{"compound": "Al6 P5 Sb1", "space_group": "P3m1", "system": "Zn dopant on an Al site (Zn_Al) (site 5 of 6), 16.7% Zn-doped", "method": "r2SCAN meta-GGA", "lattice constant a [Å]": 3.908, "cell parameter along the c axis [Å]": 19.66, "mean distance between the dopant and its 4 nearest neighbours [Å]": 2.393, "change in average atomic volume [%]": -0.686}
{"compound": "Fe5Pt2PdNi2", "space_group": "Pmmm", "method": "DFT (PBEsol)", "ΔEf [eV/atom]": -0.09}